Simulation summary

Within r²SCAN, CrCm6Ge2S14 (space group P1, #1) is found to have a nearest-neighbour Ge–S distance of 2.18 Å, a nearest-neighbour Cr–S distance of 2.48 Å and a closest curium–sulfur separation of 2.74 Å.